{"compound": "Ga3PNSb", "space_group": "Cm", "method": "PBEsol", "remark": "doubtful: the cell and its end members may not have kept one structure", "E_mix (ref. Ga3P2Sb and Ga3N2Sb, both Cm) [meV atom⁻¹]": 149.5}